## α-cristobalite SiO2(101) with 4.9 Q3 silanols (single Si-OH) per nm², reaction O-H* + B2H6 → O-B2H5* + H2 (first ligand exchange), slab model with a 1.63 nm² lateral cell
transition-state theory on rev-vdW-DF2//r²SCAN+rVV10 results
remark: r2SCAN+rVV10 missed its lab check on barriers; a lower path may exist; other bonds change too
log10 of the rate constant of crossing the barrier in s⁻¹ (from the adsorbed state, 300 °C): 4.0
log10 of the rate constant of crossing the barrier in s⁻¹ (from the adsorbed state, 400 °C): 5.2

## H-terminated Si(001)-2×1 (except at the reaction site), reaction CH2CH(CH3)2* → H* + CH2C(CH3)2(g) (β-hydride elimination; the group's β H atom goes to the Si atom that bore the alkyl) at the two atoms of one dimer (Si-CH2CH(CH3)2 and Si-H), simulation box cross-sectional area: 2.36 nm2
transition-state theory on RPBE//r²SCAN+rVV10 results
remark: not checked against measurements
log10 of the rate constant of crossing the barrier in s⁻¹ (400 °C): -7.5
log10 of the rate constant of crossing the barrier in s⁻¹ (600 °C): -2.7
log10 of the rate constant of crossing the barrier in s⁻¹ (800 °C): 0.4
log10 of the rate constant of crossing the barrier in s⁻¹ (1000 °C): 2.4

## otherwise H-covered Si(001)-2×1, reaction Si2H6(g) → SiH3* + SiH3* (dissociative adsorption) at the two atoms of one dimer (bare Ge and bare Ge), 2.36 nm² cell
transition-state theory on rev-vdW-DF2//r²SCAN+rVV10 results
remark: r2SCAN+rVV10 missed its lab check on barriers
log10 of the rate constant of crossing the barrier in s⁻¹ (from the adsorbed state, 800 °C): 8.2
log10 of the rate constant of crossing the barrier in s⁻¹ (from the adsorbed state, 1000 °C): 8.9